DFT results

formula	space group	case	functional	remark	result
CNTaTi	No. 160	O_N, dopant: O, 25%	MS2	-	density of states within about 0.4 eV of the Fermi level 0.307 states/eV per atom
scandium zinc aluminum oxide ScZnAlO4	No. 160	(11-20) facet, film 6.4 angstroms in thickness	r2SCAN	-	surface energy 1.30 J/m2
BiSbSe4Sn	No. 160	nanosheet, 1 monolayer	HSE06	doubtful	electron affinity 4.93 eV
C49 Si2Ti	No. 63	(001) facet, film 8.9 angstroms in thickness	PBE	-	density of states within about 0.2 eV of the Fermi level 0.345 states/eV per atom
Ge2SiSn3	No. 156	Va_Ge^{×} (next to 1 Ge and 3 Sn), 24-atom supercell	PBEsol	-	density of states within about 0.4 eV of the Fermi level 0.302 states/eV per atom
intermetallic CoAuIn2Al2	No. 166	(11-20) facet, film 6.3 angstroms in thickness	PBEsol	doubtful: it includes the strain energy of another functional's geometry	surface energy 1.17 J/m2
tantalum molybdenum oxide TaMoO4	No. 6	nanosheet, 2L	rev-vdW-DF2	-	mean distance to the nearest neighbour 2.053 Å; height between the outermost atoms 7.349 Å; mean spacing of the layers 4.955 Å
intermetallic Au3AgIn	No. 156	(11-20) facet, film 4.6 angstroms in thickness	PBE	-	work function 4.72 eV
ordered Zr0.5Ti0.5Ge	No. 166	(11-20) facet, film 3.8 angstroms in thickness	revPBE	-	work function 4.00 eV
gold sulfide Au2S3	No. 43	(010) facet, film 10.6 angstroms in thickness	WC	-	electron affinity 4.89 eV
ordered SrTe0.75S0.25	No. 221	-	r2SCAN	-	longitudinal speed of sound in a polycrystal 3.962 km/s; transverse speed of sound in a polycrystal 2.338 km/s; elastic Debye temperature 234.9 K
ClCsI2Pb	No. 123	-	rSCAN	-	hole mass (harmonic mean over directions) 0.164 m_e